First-principles data

| Compound | System | Method | Remark | Thermodynamically stable charge state with EF at the valence band maximum of amorphous InGaZn4O7 [e] |
|---|---|---|---|---|
| N-decorated O vacancy near the interface of amorphous Al2O3 on amorphous InGaZn4O7 | at a depth of 0.2 Å in amorphous Al2O3 from interface 1 | HSE06 | one site in one model; shallow levels aren't counted; the passivant doesn't stay bonded at the defect; the defect moves or rebonds away from this site; includes a wider rearrangement of the stack; a more oxidized form may be more stable; a charge that is stable in HSE06 wasn't tried in r2SCAN | 5 |
| N_O near the a-HfO2/a-InGaZn4O7 interface | at a depth of 2.7 Å in amorphous InGaZn4O7 from interface 1 | TASK | one site in one model; shallow levels aren't counted; includes a wider rearrangement of the stack; a more oxidized form may be more stable; its depth differs with its charge | 5 |